DFT results

Al6 Au2 Pd1(001) slab (space group No. 71), 12.6 Å thick layer by HSEsol+SOC (remark: doubtful: it includes the strain energy of another functional's geometry) -> E_surf 1.39 J m⁻²
Hf2S2SeTe (space group P1), neutral Li interstitial, 24-atom cell, from the pure elements by MACE-MPA-0 (machine-learned potential) (remark: doubtful: it includes the strain energy of another functional's geometry) -> defect formation enthalpy ΔH_f -1.51 eV
Ga2 P1 Sb1 (space group No. 1), substitutional indium impurity at the gallium site (InGa) (site 4 of 6), 1/12 substitution by HSE06 (remark: doubtful: it includes the strain energy of another functional's geometry) -> substitution energy 0.34 eV
Ba1 La5 Sb6(010) slab (space group No. 12), 20.8 Å thick layer by HSEsol (remark: doubtful: the cells may differ in a second way, such as a distortion that only some of them made, so their differences needn't come from the stated change) -> density of electronic states g(E) within roughly 0.2 eV on either side of the Fermi level 0.248 states/eV per atom
Al1 Co1 La1(100) slab (space group No. 14), 9.4 Å thick layer by HSE12 -> work function Φ 2.57 eV
PbZn3S4 (space group P-43m), B substituting for Zn, 1 in 12 by r2SCAN+rVV10 -> substitution energy 3.25 eV
Ga4 S6 Se1 Te1 Tl4 (space group No. 8) by PET-OMAD-S (machine-learned potential) -> B_0 31 GPa
Ag2 Se8 Sn3(110) slab (space group No. 12), 13.0 Å thick layer by LDA -> valence band maximum below the vacuum level 5.45 eV